formula & space group & system & theory & remark & result \\
\hline
LaIrSb & P6$_3$/mmc & - & r2SCAN+rVV10 & - & V/N 25 Å³ per atom \\
CrCu$_3$Te$_3$Se & R3m & - & r²SCAN & - & density 5.838 g/cm³; mean nearest-neighbour distance 2.449 angstrom; a-axis length 8.218 angstrom; unit-cell edge length c 10.28 angstrom; average distance from Se to its 4 nearest neighbors 2.391 angstrom; average distance from Te to its 4 nearest neighbors 2.566 angstrom \\
In$_2$Ga$_3$Sb$_5$ & I$\bar{4}$m2 & - & GGA-PBEsol & - & V/N 31 Å³ per atom \\
KLaTi$_2$O$_6$ & C2/m & - & HSE & - & computed minimum direct band gap 5.201 eV; m$_h$* (harmonic average over directions) 1.371 mₑ \\
Ga$_4$AlP$_4$As & Imm2 & +0.8% biaxial strain in the (010) plane & GGA-PBEsol & - & computed minimum direct band gap 1.282 eV \\
RaS$_2$ & C2/c & +1.6% biaxial strain in the (001) plane, other dimensions held & GGA-PBEsol & - & lowest q = 0 optical phonon frequency ν$_{opt}$ (minus sign if imaginary) 49.60 cm⁻¹ \\
In$_2$Al$_2$PAs$_3$ & Cm & - & SCAN+rVV10 & - & enthalpy of formation -0.4 eV atom⁻¹ \\
Ca$_4$As$_2$BrI & R$\bar{3}$m & - & r²SCAN & - & static dielectric constant ε$_0$ 12 \\
TiNi$_5$Sb & P4/mmm & on the lattice of TiPd5Sb & HSE & - & computed bandgap 0.0 eV \\
GaAl$_3$As$_4$ & P$\bar{4}$3m & -1.5% biaxial strain in the (001) plane & PET-OMat-S+D3(BJ) (machine-learned potential) & - & strain energy E$_s$ 3.512 meV per atom; average in-plane normal stress (+ tensile, − compressive) -1.661 GPa \\
Li$_2$GaRhO$_4$ & P2/m & - & GGA-PBEsol & - & bulk modulus B$_0$ 131 GPa \\
In$_3$BAsSb$_3$ & Pm & - & r²SCAN & - & lowest q = 0 optical phonon frequency ν$_{opt}$ (minus sign if imaginary) 24.60 cm⁻¹ \\
ScGe2SbTe5 & Cm & - & r²SCAN & without LO-TO splitting & highest-frequency Γ mode without LO–TO splitting 207 cm⁻¹ \\
tantalum diantimonide (TaSb$_2$) & P4/nmm & on the lattice of HfSb2 & GGA-PBEsol & - & D(E) averaged from about 0.2 eV below to about 0.2 eV above E$_F$ 0.557 states/eV per atom; direction-averaged Drude plasma frequency 3.811 eV; ħω_p,ab 4.229 eV; Drude plasma frequency for light polarized along c 2.791 eV; ρ × λ (directional average) 18.19 10⁻¹⁶ Ω m²; bulk resistivity × MFP, basal plane 15.20 10⁻¹⁶ Ω m² \\
Cs2ThBr5I & I4mm & - & HISS & - & computed bandgap 5.1 eV \\
HfAg$_5$ & P4/mmm & - & HISS & - & V/N 18 Å³ per atom \\
MgAl$_2$GeN$_4$ & I$\bar{4}$2m & +3% biaxial strain in the (100) plane & PBEsol on HSE06 bands + SOC & - & orientation-averaged electron mobility at 300 K 911.8 cm²/(V s); electron mobility at 300 K averaged over directions in the strained plane 896.2 cm²/(V s); electron mobility perpendicular to the strained plane at 300 K 943.1 cm²/(V s); isotropically averaged hole mobility (T = 300 K) 60.64 cm²/(V s); mean mobility of holes parallel to the strained plane at 300 K 39.04 cm²/(V s); mobility of holes along the normal to the strained plane at T = 300 K 103.8 cm²/(V s) \\
IrIn6 & P4/mmm & -3% biaxial strain in the (110) plane & HISS & - & computed bandgap 0.0 eV \\
RbN3 & R-3m & - & PBEsol+D3(BJ) & - & V/N 22 Å³ per atom \\
Mg5S4Te & I-4m2 & -2% biaxial strain in the (001) plane & DFT-LDA & - & V/N 24 Å³ per atom \\
Rb$_2$HfCl$_2$I$_4$ & C2/m & - & HSE & - & computed bandgap 3.4 eV \\
TiTaWAl & P4mm & - & r²SCAN & - & V/N 16 Å³ per atom \\
SrCa3Cu & Pm-3m & - & HSE & doubtful & D(E) averaged from about 0.2 eV below to about 0.2 eV above E$_F$ 1.191 states/eV per atom \\
LaBiO4 & I41/a & - & r2SCAN+D3(BJ) & - & lowest q = 0 optical phonon frequency ν$_{opt}$ (minus sign if imaginary) 58.37 cm⁻¹; relative permittivity ε$_r$ (electronic contribution, averaged over directions) 5.033; mean long-wavelength refractive index 2.243 \\